Simulation summary

Within r²SCAN, titanium niobium sulfide (TiNbS) (P4/nmm) is found to have a mean atomic volume of 17.2 Å^3/atom. samarium aluminum vanadium oxide (Sm3Al3V2O12) (Ia-3d) was studied in r²SCAN, where its mean atomic volume equals 11.7 Å^3/atom. Ta2C (P-3m1) was studied in GGA-PBEsol, where its mean atomic volume equals 13.7 Å^3/atom. In3AlO6 (Ia-3) was studied in r²SCAN, where its mean atomic volume equals 11.9 Å^3/atom. strontium chromium oxide (Sr2CrO3) (Immm) was studied in r²SCAN0, where its mean atomic volume equals 14.7 Å^3/atom. Within r²SCAN+rVV10, Sn5Sb2Te2 (P-3m1) is found to have a mean atomic volume of 30.3 Å^3/atom. Bi7As9O23 (P1) was studied in r²SCAN+rVV10, where its mean atomic volume equals 15.3 Å^3/atom. zinc beryllium sulfide (Zn4BeS5) (I-4m2) was studied in r²SCAN+rVV10, where its mean atomic volume equals 18.3 Å^3/atom. La4TiO4Se4 (C2/m) was studied in HSE, where its mean atomic volume equals 22.0 Å^3/atom. Within r²SCAN, Mg2CdS3 (I4/mmm) is found to have a mean atomic volume of 18.6 Å^3/atom. MgIn10Se10S6 (R3m) was studied in r²SCAN, where its mean atomic volume equals 25.9 Å^3/atom. Within r²SCAN, CoNiGaSnGe (P3m1) is found to have a mean atomic volume of 15.0 Å^3/atom. Within r²SCAN, gadolinium bismuth oxide (Gd5Bi3O12) (Im-3m) is found to have a mean atomic volume of 16.4 Å^3/atom. Hf2GeTeS4 (P3m1) was studied in HSE, where its mean atomic volume equals 28.3 Å^3/atom. Within r²SCAN, Ta8SeS (C2/m) is found to have a mean atomic volume of 18.3 Å^3/atom. Within r²SCAN, thallium lutetium aluminum chloride (Tl3Lu2AlCl18) (P21212) is found to have a mean atomic volume of 30.8 Å^3/atom. Within r²SCAN, AgAl2AsS2 (Cmc21) is found to have a mean atomic volume of 21.9 Å^3/atom. Ir2BeSi (P4/mmm) was studied in r²SCAN, where its mean atomic volume equals 11.8 Å^3/atom. Within r²SCAN, tantalum niobium mercury nitride (Ta12Nb3Hg3N7) (P-31m) is found to have a mean atomic volume of 14.4 Å^3/atom. cadmium tin selenide (Cd14SnSe16) (Pma2) was studied in r²SCAN+rVV10, where its mean atomic volume equals 28.5 Å^3/atom. molybdenum carbide (Mo6C5) (P63/mmc) was studied in r²SCAN, where its mean atomic volume equals 10.9 Å^3/atom. Within r²SCAN, Zr4NbHgCdTlB8 (P3m1) is found to have a mean atomic volume of 13.2 Å^3/atom. Within r²SCAN+U, iron hafnium oxide (FeHfO3) (Pnma) is found to have a mean atomic volume of 11.5 Å^3/atom. Within r²SCAN+rVV10, Rb8Ce2GdTaS12 (C2) is found to have a mean atomic volume of 28.8 Å^3/atom.